Simulation summary

AlPt13Pd2 (Amm2, No. 38), two dopants in close proximity by r2SCAN+SOC (remark: doubtful: it includes the strain energy of another functional's geometry) -> interaction energy of the pair (negative for attraction) 0.149 eV
Mn7VB8 (Cc, No. 9), far configuration by r2SCAN+rVV10 (remark: doubtful: it includes the strain energy of another functional's geometry) -> interaction energy of the pair (negative for attraction) -0.041 eV
Ta16V2N9 (C2/m), close pair by optB88-vdW (remark: doubtful: it includes the strain energy of another functional's geometry) -> interaction energy of the pair (negative for attraction) 0.017 eV
Sc13Ag13S2O24 (R-3, No. 148), middle one of the dopant pairs by r2SCAN+SOC (remark: doubtful: it includes the strain energy of another functional's geometry) -> interaction energy of the pair (negative for attraction) 1.730 eV
Yb9Si13Ge2 (R3, No. 146), far configuration by HSEsol (remark: doubtful: it includes the strain energy of another functional's geometry) -> interaction energy of the pair (negative for attraction) -0.001 eV
SnPt11Al4 (P4/mmm, No. 123), middle one of the dopant pairs by SOGGA (remark: doubtful: it includes the strain energy of another functional's geometry) -> interaction energy of the pair (negative for attraction) 0.586 eV
Sc4CdGa11 (Ama2, No. 40), far configuration by HSEsol (remark: doubtful: it includes the strain energy of another functional's geometry) -> interaction energy of the pair (negative for attraction) 0.043 eV
ordered Hf0.5Zr4.5Ga3O (C2/m, No. 12), middle one of the dopant pairs by HSE (remark: doubtful: it includes the strain energy of another functional's geometry) -> interaction energy of the pair (negative for attraction) 0.005 eV
Y3MnAlPS6 (P1, No. 1), middle one of the dopant pairs by GGA-PBEsol (remark: not the ground state; doubtful) -> interaction energy of the pair (negative for attraction) 0.554 eV
CaSb7Te6 (Cm, No. 8), middle one of the dopant pairs by GGA-PBEsol (remark: doubtful) -> interaction energy of the pair (negative for attraction) 1.705 eV
InAg8Te6 (P1, No. 1), far configuration by r²SCAN (remark: doubtful: the cells may differ in a second way, such as a distortion that only some of them made, so their differences needn't come from the stated change) -> interaction energy of the pair (negative for attraction) 0.187 eV
Y3Ta6ON11 (Cm, No. 8), middle one of the dopant pairs by PET-OMAD-S (machine-learned potential) -> interaction energy of the pair (negative for attraction) -0.094 eV
In7HgP4As4 (P1), middle pair by r2SCAN+D3(BJ) (remark: doubtful: the cell, or its vacuum, may be too small for this result) -> interaction energy of the pair (negative for attraction) 0.096 eV
Co25Pb2 (I4/mmm), middle pair by EAM (force field) -> interaction energy of the pair (negative for attraction) -0.932 eV
Mo6S7Br (P1), close pair by BEEF-vdW (remark: doubtful: it includes the strain energy of another functional's geometry) -> interaction energy of the pair (negative for attraction) 0.542 eV
Ca3Mg3Pd5AuGa6 (C2/m, No. 12), two dopants in close proximity by HISS (remark: doubtful: it includes the strain energy of another functional's geometry) -> interaction energy of the pair (negative for attraction) 0.041 eV
Mg2Cd4Zn2PTe7 (Cm, No. 8), far configuration by HSE (remark: doubtful: it includes the strain energy of another functional's geometry) -> interaction energy of the pair (negative for attraction) 0.049 eV
Ta7MoSi4 (C2), middle pair by LDA (remark: doubtful: it includes the strain energy of another functional's geometry) -> interaction energy of the pair (negative for attraction) -0.049 eV
Hf2Zr4Nb2CN7 (C2/m), close pair by r2SCAN+D3(BJ)-ATM (remark: doubtful) -> interaction energy of the pair (negative for attraction) 0.100 eV
Rh15Ir2Pt19 (Cm, No. 8), middle one of the dopant pairs by HISS (remark: doubtful: it includes the strain energy of another functional's geometry) -> interaction energy of the pair (negative for attraction) 0.050 eV
K6Pt3Ge2C16N18 (C2/m), middle pair by r2SCAN+SOC (remark: doubtful: it includes the strain energy of another functional's geometry) -> interaction energy of the pair (negative for attraction) -2.919 eV
ordered Cu2ZnSiTe0.5Se3.5 (P1, No. 1), far configuration by vdW-DF-C09 (remark: doubtful: it includes the strain energy of another functional's geometry) -> interaction energy of the pair (negative for attraction) -0.037 eV
Mg4Pd9AuP4 (Cm, No. 8), two dopants in close proximity by optB88-vdW (remark: doubtful: it includes the strain energy of another functional's geometry) -> interaction energy of the pair (negative for attraction) 0.710 eV
Sc9Hf6As2N10 (Cm, No. 8), two dopants in close proximity by BEEF-vdW (remark: doubtful: it includes the strain energy of another functional's geometry) -> interaction energy of the pair (negative for attraction) -1.419 eV
W2Ni5Pt (Fmmm, No. 69), two dopants in close proximity by PET-OMat-S (machine-learned potential) -> interaction energy of the pair (negative for attraction) 0.257 eV
Ba3AlSb2SO8 (Cm), middle pair by PET-MAD-S 1.6 (machine-learned potential) (remark: doubtful: the cells may differ in a second way, such as a distortion that only some of them made, so their differences needn't come from the stated change) -> interaction energy of the pair (negative for attraction) -1.435 eV
Zn4NiP7 (P1), far pair by r2SCAN+rVV10 (remark: doubtful: the reference from which the result counts may be unsound) -> interaction energy of the pair (negative for attraction) -1.251 eV
ordered In0.25Al0.125Ga0.625As0.75Sb0.25 (P3m1, No. 156), middle one of the dopant pairs by SevenNet-l3i5 (machine-learned potential) -> interaction energy of the pair (negative for attraction) -0.167 eV
CdCu5As2S6Se2 (P1, No. 1), two dopants in close proximity by GGA-PBEsol (remark: doubtful: the reference from which the result counts may be unsound) -> interaction energy of the pair (negative for attraction) 0.037 eV
K5SrNa2Ag4As4 (P1, No. 1), middle one of the dopant pairs by HSE (remark: doubtful: it includes the strain energy of another functional's geometry) -> interaction energy of the pair (negative for attraction) -0.038 eV
Sn3Ge6Si14P (P1, No. 1), two dopants in close proximity by r²SCAN (remark: doubtful) -> interaction energy of the pair (negative for attraction) 0.768 eV
YTa7Se4 (Imm2, No. 44), far configuration by r²SCAN (remark: doubtful: it includes the strain energy of another functional's geometry) -> interaction energy of the pair (negative for attraction) -2.973 eV